CdHgSTe (space group No. 160), Sb_Te, 1 in 7 by r²SCAN (remark: doubtful: it includes the strain energy of another functional's geometry) -> substitution energy E_sub 1.5 eV
cubic BSb by RPBE -> atomic volume 19 A^3/atom
CrTiN2 (space group No. 123), (110)-oriented surface, 8.3 Å film by GGA-PBEsol -> net spin moment 0.7 μB/atom
YSc3HfZrO10 (space group No. 8) by r²SCAN -> harmonic mean of the directional hole effective masses 1.765 m₀, energy of mixing ΔE_mix (reference states: Y4HfZrO10 and Sc4HfZrO10, both in space group Amm2) 15.46 meV per atom